First-principles data

According to PBEsol ΔSCF on HSE06 geometries, an Al atom (bonded to 3 N at 1.88 to 1.89 Å; 1.9 Å from the defect's centre; 1.0 Å into the Al0.25Ga0.75N from the interface at the N face (000-1) of GaN) at an N vacancy (charge 0; spin moment 1 μB; 0.9 Å into the GaN from the interface at the N face (000-1) of GaN) in a stack of Al$_{0.25}$Ga$_{0.75}$N coherently grown on (0001)-oriented GaN (remark: atoms' shifts narrowly missed their lab check; one small model of the interface; the alloy is an ordered stand-in; the frozen core made Al's shifts 12% off in test molecules) has an Al 2p chemical shift due to initial-state effects, relative to the same atom in the defect-free system of 0.72 eV.